First-principles data

AlB₂PAs₂ (space group Imm2), +2.4% uniaxial strain along [010] by HSEsol → calculated VBM–CBM gap 1.26 eV
GaSbSeTe₂ (space group C2/m) by HSE06+D3(BJ) (remark: doubtful: it relaxed to a cell whose proportions differ from the given one's by over 8%) → calculated VBM–CBM gap 0.22 eV
InGaSTe (space group P1) by HSE06+D3 → calculated VBM–CBM gap 1.44 eV
ordered In₀.₅Ga₀.₅Sb (space group Cm) by M05 → calculated VBM–CBM gap 0.92 eV [expt.: In0.5Ga0.5Sb (alloy, F-43m): band gap 0.34 eV]
AgCu₂AlO₄ (space group I4̄2m) by rVV10 → calculated VBM–CBM gap 0.00 eV
Ca₂SnS₃ (space group P3̄m1) by HSE06 → calculated VBM–CBM gap 2.28 eV
Ag₂NaAsSe₄ (space group I4̄) by HSEsol → calculated VBM–CBM gap 1.22 eV
NiAl₅ (space group C2/m) by HSE12s → calculated VBM–CBM gap 0.00 eV
HfRuIrAl (space group F4̄3m), -1% uniaxial strain along [111] by LDA → calculated VBM–CBM gap 0.00 eV
TaSe₂ (space group R3̄m), -2.25% uniaxial strain along [11-20], other dimensions held by HSE06+D3(BJ) → calculated VBM–CBM gap 0.00 eV [expt.: unstrained TaSe2 (2H, P63/mmc): band gap 0 eV (a metal, no gap)]
Si₇C (space group Amm2) by HSEsol → calculated VBM–CBM gap 0.00 eV
MoN2F4 (space group P-1) by HSE06 → calculated VBM–CBM gap 2.18 eV
FeIr₂Rh (space group I4̄m2), at 6 GPa by r²SCAN → calculated VBM–CBM gap 0.00 eV
YPt₂Cu (space group I4/mmm) by M06-SX → calculated VBM–CBM gap 0.00 eV
Ca₂Au₃ (space group P3̄m1), on the lattice of Ca2Cu3 by HISS → calculated VBM–CBM gap 0.00 eV
YScAg₄ (space group C2/m), +1.5% biaxial strain in the (010) plane by LDA → calculated VBM–CBM gap 0.00 eV